crystal  space group  system  theory  remark  result
CaSn₂  No. 164  -  LAK  -  mean atomic volume 32.0 Å3/atom
LiZn₂AlSe₄  No. 121  -  HSE06  -  calculated energy gap 3.05 eV
TaMo2  P4/nmm  -  r2SCAN  -  mean atomic volume 16.4 Å3/atom
Y₂WN₄  No. 70  using the La₂WN₄ cell parameters  GW (G0W0 from HSE06)  -  calculated smallest valence-to-conduction band gap at the same k-point 2.409 eV
Sr₂SnO₄ (distrontium stannate)  No. 64  -  LDA  doubtful: it includes the strain energy of another functional's geometry  formation energy per atom -2.75 eV/atom
LaRhP  I41md  -1.6% uniaxial strain along [110]  HSE06  without LO-TO splitting  highest phonon wavenumber at q = 0 (without LO–TO splitting) 326 cm^-1
Be₂CdZn₂Se₅  No. 160  -  SevenNet-l3i5 (machine-learned potential)  without LO-TO splitting  highest phonon wavenumber at q = 0 (without LO–TO splitting) 525 cm^-1
C15 YbCo₂  -  ε_biax = +1% in the (001) plane  LDA  4f moments left out  electronic density of states near the Fermi level (within about 0.2 eV) 1.432 states/eV per atom; spin polarisation near the Fermi level -60.48 %; max. atomic spin moment ms 0.701 Bohr magnetons
Ba₂LaZrO₆  No. 12  under 4 GPa  PET-MAD-S 1.6 (machine-learned potential)  -  mean atomic volume 16.2 Å3/atom
SrAlO₃  No. 221  -  r2SCAN  -  electronic density of states near the Fermi level (within about 0.2 eV) 0.749 states/eV per atom
LiGaSeS  No. 24  -  PBEsol  -  calculated energy gap 2.54 eV
Lu₃SeP₂  No. 71  -  PBEsol  -  bulk elastic modulus 96 GPa
Hg₅MgS₄Te₂  No. 156  -  r2SCAN  -  bulk elastic modulus 50 GPa
MnCu4In  F-43m  +3% uniaxial strain along [110]  PBEsol  -  net magnetic moment μ 0.67 Bohr magnetons per atom
Al₆PAs₄Sb  No. 156  -  HSE06  -  mean atomic volume 23.5 Å3/atom
GaBN₂  No. 115  -  PBEsol  -  arithmetic mean of the Voigt and Reuss shear moduli 179.9 GPa; polycrystalline Young's modulus (Hill) 440.0 GPa; highest phonon frequency at q = 0 for the cell used in the calculation 934.8 cm^-1; Poisson's ratio νH in the Hill approximation 0.223; longitudinal wave velocity of the polycrystalline aggregate 9.676 km s⁻¹; isotropic aggregate VS 5.776 km s⁻¹